| compound | symmetry | method | theoretical smallest direct gap [eV] | experimental value |
|---|---|---|---|---|
| C4H5BrClN3 | P-1 | r²SCAN+D3(BJ) | 2.596 | - |
| CsBiS2 | R3m | DFT-r2SCAN | 1.902 | CsBiS2 (β, CsSbS2 type, P21/c): band gap 1.43 eV |